Formula	Symmetry	System	Method	Remark	Result
LuHCl	#166	DFT-r2SCAN optimised crystal structure	r²SCAN+SOC + Boltzmann transport with a constant mean free path	the same calculation in r2SCAN missed its lab check; without dispersion, so weakly bound layers or chains may lie too far apart; so anisotropic that a polycrystal's value can lie far from the mean; numerically unsure, as it hardly conducts in one direction	apparent carrier density from the size of the mean Hall coefficient at 295 K 0.0990 ×10²² cm⁻³
YZn<sub>5</sub>	#191	DFT-r2SCAN optimised crystal structure	r²SCAN+SOC + Boltzmann transport with a constant mean free path	the same calculation in r2SCAN missed its lab check	apparent carrier density from the size of the mean Hall coefficient at 295 K 3.07 ×10²² cm⁻³; Hall mobility at 295 K per nm of mean free path 1.46 cm²/(V s)
RhGe4	P3121	r2SCAN structure	PBEsol + Boltzmann transport with a constant mean free path	the same calculation in r2SCAN missed its lab check; so anisotropic that a polycrystal's value can lie far from the mean	apparent carrier density from the size of the mean Hall coefficient at 295 K 0.539 ×10²² cm⁻³; Hall mobility at 295 K per nm of mean free path 3.89 cm²/(V s)
niobium tetratelluride (NbTe<sub>4</sub>)	#124	DFT-r2SCAN optimised crystal structure	LAK + Boltzmann transport with a constant mean free path	the same calculation in r2SCAN missed its lab check; without dispersion, so weakly bound layers or chains may lie too far apart; so anisotropic that a polycrystal's value can lie far from the mean	apparent carrier density from the size of the mean Hall coefficient at 295 K 0.411 ×10²² cm⁻³; Hall mobility at 295 K per nm of mean free path 3.58 cm²/(V s)
SrPd<sub>2</sub>As<sub>2</sub>	#139	DFT-r2SCAN optimised crystal structure	HSE06 + Boltzmann transport with a constant mean free path	the same calculation in r2SCAN missed its lab check	apparent carrier density from the size of the mean Hall coefficient at 295 K 14.1 ×10²² cm⁻³; Hall mobility at 295 K per nm of mean free path 0.293 cm²/(V s)
MnP-type IrSi	Pnma	r2SCAN structure, axes b < a < c	PBEsol + Boltzmann transport with a constant mean free path	the same calculation in r2SCAN missed its lab check; the lattice has imaginary phonons at 295 K in one or more functionals; so anisotropic that a polycrystal's value can lie far from the mean	apparent carrier density from the size of the mean Hall coefficient at 295 K 1.09 ×10²² cm⁻³; Hall mobility at 295 K per nm of mean free path 3.45 cm²/(V s)
B32 LiCd	-	DFT-r2SCAN optimised crystal structure	r²SCAN + Boltzmann transport with a constant mean free path	this method missed its lab check	apparent carrier density from the size of the mean Hall coefficient at 295 K 9.45 ×10²² cm⁻³; Hall mobility at 295 K per nm of mean free path 0.652 cm²/(V s)
Ti<sub>2</sub>GaN	#194	DFT-r2SCAN optimised crystal structure	r²SCAN+SOC + Boltzmann transport with a constant mean free path	the same calculation in r2SCAN missed its lab check	apparent carrier density from the size of the mean Hall coefficient at 295 K 2.04 ×10²² cm⁻³; Hall mobility at 295 K per nm of mean free path 1.98 cm²/(V s)
Heusler Rh<sub>2</sub>CuSn	#225	DFT-r2SCAN optimised crystal structure	PBEsol + Boltzmann transport with a constant mean free path	the same calculation in r2SCAN missed its lab check	apparent carrier density from the size of the mean Hall coefficient at 295 K 1.46 ×10²² cm⁻³; Hall mobility at 295 K per nm of mean free path 3.15 cm²/(V s)
TiNi<sub>2</sub>Cu	#59	r²SCAN meta-GGA geometry, axes labelled b, c, a from longest to shortest	HSE06 + Boltzmann transport with a constant mean free path	the same calculation in r2SCAN missed its lab check; so anisotropic that a polycrystal's value can lie far from the mean	apparent carrier density from the size of the mean Hall coefficient at 295 K 6.95 ×10²² cm⁻³; Hall mobility at 295 K per nm of mean free path 0.753 cm²/(V s)
Ca<sub>3</sub>Cu<sub>2</sub>Al<sub>7</sub>	#166	DFT-r2SCAN optimised crystal structure	HSE06 + Boltzmann transport with a constant mean free path	the same calculation in r2SCAN missed its lab check	apparent carrier density from the size of the mean Hall coefficient at 295 K 4.52 ×10²² cm⁻³; Hall mobility at 295 K per nm of mean free path 0.874 cm²/(V s)
LiLaSn<sub>2</sub>	#63	r2SCAN-optimized geometry with lattice parameters c < a < b	PBEsol + Boltzmann transport with a constant mean free path	the same calculation in r2SCAN missed its lab check; so anisotropic that a polycrystal's value can lie far from the mean	apparent carrier density from the size of the mean Hall coefficient at 295 K 0.462 ×10²² cm⁻³; Hall mobility at 295 K per nm of mean free path 4.33 cm²/(V s)
Zr<sub>5</sub>Sn<sub>3</sub>N	#193	DFT-r2SCAN optimised crystal structure	PBEsol + Boltzmann transport with a constant mean free path	the same calculation in r2SCAN missed its lab check	apparent carrier density from the size of the mean Hall coefficient at 295 K 1.15 ×10²² cm⁻³; Hall mobility at 295 K per nm of mean free path 2.17 cm²/(V s)
L12 HfRh<sub>3</sub>	-	DFT-r2SCAN optimised crystal structure	r²SCAN+SOC + Boltzmann transport with a constant mean free path	the same calculation in r2SCAN missed its lab check	apparent carrier density from the size of the mean Hall coefficient at 295 K 4.43 ×10²² cm⁻³; Hall mobility at 295 K per nm of mean free path 1.88 cm²/(V s)
NbRhP	Pnma	r2SCAN structure, axes b < a < c	HSE06 + Boltzmann transport with a constant mean free path	the same calculation in r2SCAN missed its lab check	apparent carrier density from the size of the mean Hall coefficient at 295 K 2.42 ×10²² cm⁻³; Hall mobility at 295 K per nm of mean free path 1.48 cm²/(V s)
AgAuZn2	Fm-3m	r2SCAN structure	r²SCAN + Boltzmann transport with a constant mean free path	this method missed its lab check	apparent carrier density from the size of the mean Hall coefficient at 295 K 12.1 ×10²² cm⁻³; Hall mobility at 295 K per nm of mean free path 0.606 cm²/(V s)